First-principles data

LDA gives monoclinic Hf₂ZrNi₄Si₄ (C2/m, monoclinic) a density of states within about 0.4 eV of the Fermi level of 0.384 states/eV per atom.
PBEsol gives a neutral bismuth-site vacancy in trigonal Ti₆Bi₂As (P31m, trigonal) (supercell size: 27 atoms) a density of states within about 0.4 eV of the Fermi level of 1.002 states/eV per atom.
PBEsol gives Sb substituting for Pt in Pt (Fm-3m) (1 in 27) a density of states within about 0.4 eV of the Fermi level of 1.339 states/eV per atom.
WC gives Cl substituting for C (site 2 of 3) in Ti8C5 (R-3m) (5% Cl) a density of states within about 0.4 eV of the Fermi level of 0.495 states/eV per atom.
HSE06 gives a neutral Pt vacancy in CuPtSb (F-43m) (24-atom cell) a density of states within about 0.4 eV of the Fermi level of 0.400 states/eV per atom.
PBEsol gives a silver atom occupying a nickel lattice site (10-fold site) in orthorhombic CoNi₃GeSi₃ (Pmm2, orthorhombic) (1 out of 12) a density of states within about 0.4 eV of the Fermi level of 0.234 states/eV per atom.
r²SCAN predicts that rhombohedral Zr₂IrCo (R3̄m, rhombohedral) has a density of states within about 0.4 eV of the Fermi level of 0.504 states/eV per atom and a largest spin moment on one atom of 1.653 μB.
r2SCAN+D3(BJ)-ATM gives Ta2W2VC5 (I4/mmm) a density of states within about 0.4 eV of the Fermi level of 0.461 states/eV per atom.
r2SCAN+SOC gives a neutral Pd vacancy (site 2 of 5) in ZrPd14Au (P4/mmm) (32-atom cell) a density of states within about 0.4 eV of the Fermi level of 1.101 states/eV per atom.
r²SCAN predicts that a lanthanum atom occupying an yttrium lattice site (next to 3 Ca, 12 Mg and 1 Y) in trigonal CaMg₈Y₃ (P3m1, trigonal) (1 out of 9) has a density of states within about 0.4 eV of the Fermi level of 0.861 states/eV per atom.
PBEsol predicts that La2PdGa10 (I4/mmm) has a density of states within about 0.4 eV of the Fermi level of 0.293 states/eV per atom.
PBEsol predicts that a neutral silicon-site vacancy (next to 4 Mo, 5 Si and 1 W) in tetragonal TaWMoSi₆ (I4mm, tetragonal) (supercell size: 36 atoms) has a density of states within about 0.4 eV of the Fermi level of 0.322 states/eV per atom.
LDA gives a neutral silver-site vacancy (site 1 of 2) in tetragonal MgAg₆Al (P4/mmm, tetragonal) (supercell size: 32 atoms) a density of states within about 0.4 eV of the Fermi level of 0.298 states/eV per atom.
PBEsol gives a phosphorus atom occupying a sulfur lattice site (site 2 of 3) in monoclinic MgHf₄S₈ (C2/m, monoclinic) (1 out of 16) a density of states within about 0.4 eV of the Fermi level of 0.295 states/eV per atom.
r²SCAN predicts that orthorhombic Sr₂AlInBi₄ (Pmma, orthorhombic) has a density of states within about 0.4 eV of the Fermi level of 0.428 states/eV per atom.
PBEsol gives Sb substituting for Ge in Ni5SnGe (P4/mmm) (1 in 4) (remark: doubtful: the average over energy may be far from the value at the Fermi level itself, and can even change the other way) a density of states within about 0.4 eV of the Fermi level of 0.432 states/eV per atom.
r2SCAN+SOC predicts that Hf substituting for Ti (14-fold site) in Ti5MoBi2 (I4/mmm) (1 in 20) has a density of states within about 0.4 eV of the Fermi level of 0.859 states/eV per atom.
r2SCAN-L gives neutral nickel on the tungsten site in tetragonal WCoNi₂ (I4̄m2, tetragonal) (supercell size: 32 atoms) a density of states within about 0.4 eV of the Fermi level of 1.002 states/eV per atom.
r²SCAN gives a palladium atom occupying a nickel lattice site in L10 NiPt (1 out of 16) a density of states within about 0.4 eV of the Fermi level of 1.040 states/eV per atom, a spin polarisation near the Fermi level of -56.98 %, a net spin moment of the cell of 20.19 μB and a largest spin moment on one atom of 0.992 μB.
r²SCAN gives a neutral copper-site vacancy (9-fold site) in monoclinic Sr₃MgCu₃ (P2₁/m, monoclinic) (supercell size: 28 atoms) a density of states within about 0.4 eV of the Fermi level of 0.596 states/eV per atom.
HSE06 predicts that La substituting for Sr (site 2 of 2) in BaSr2Cu (R3m) (1 in 14) has a density of states within about 0.4 eV of the Fermi level of 0.921 states/eV per atom.
optPBE-vdW gives a neutral Zn vacancy in Zr3ZnIn2 (P4/mmm) (24-atom cell) a density of states within about 0.4 eV of the Fermi level of 0.789 states/eV per atom.
rev-vdW-DF2 predicts that a niobium atom occupying a tungsten lattice site (site 2 of 2) in triclinic HfW₃C₄ (P1̄, triclinic) (1 out of 12) (remark: doubtful: the cells may differ in a second way, such as a distortion that only some of them made, so their differences needn't come from the stated change) has a density of states within about 0.4 eV of the Fermi level of 0.301 states/eV per atom.
r2SCAN+rVV10 predicts that an iron atom occupying an aluminum lattice site in tetragonal Sc₂Cu₄Ga₃Al (P4̄m2, tetragonal) (1 out of 4) has a density of states within about 0.4 eV of the Fermi level of 0.528 states/eV per atom, a spin polarisation near the Fermi level of -2.88 %, a net spin moment of the cell of 2.617 μB and a largest spin moment on one atom of 2.993 μB.
r2SCAN+rVV10 gives neutral interstitial hydrogen in rhombohedral Cu₂Ni₃Ge₂ (R3̄m, rhombohedral) (supercell size: 28 atoms) a density of states within about 0.4 eV of the Fermi level of 0.388 states/eV per atom.
LDA predicts that MoN (P63/mmc) has a density of states within about 0.4 eV of the Fermi level of 0.437 states/eV per atom.
PBEsol gives a cadmium atom occupying an yttrium lattice site (next to 1 Sn and 5 Te) in monoclinic Y₄SnTe₄ (C2/m, monoclinic) (x_Cd = 4.17%) a density of states within about 0.4 eV of the Fermi level of 0.203 states/eV per atom.
HSE06 predicts that Ga substituting for Sn (site 2 of 2) in CaLaRu2Sn2 (P4mm) (1 in 8) has a density of states within about 0.4 eV of the Fermi level of 0.374 states/eV per atom.
BEEF-vdW predicts that an arsenic atom occupying a sulfur lattice site (site 1 of 7) in trigonal Nb₂Mo₂S₇Se (P3m1, trigonal) (1 out of 21) has a density of states within about 0.4 eV of the Fermi level of 0.403 states/eV per atom.
r²SCAN gives SrCa2LaNi8 (R3m) a density of states within about 0.4 eV of the Fermi level of 0.741 states/eV per atom and an energy of mixing from Ca3LaNi8 and Sr3LaNi8 in the R3m structure of 3.983 meV/atom.
HSE06 gives Mg substituting for Pt in PtTe (R-3m) (3.85% Mg) (remark: doubtful: the k-mesh, or the interpolation on it, may be too coarse) a density of states within about 0.4 eV of the Fermi level of 0.377 states/eV per atom.
HSE06 predicts that a neutral nickel-site vacancy in orthorhombic Ba₄Ni (Fdd2, orthorhombic) (supercell size: 30 atoms) has a density of states within about 0.4 eV of the Fermi level of 0.843 states/eV per atom.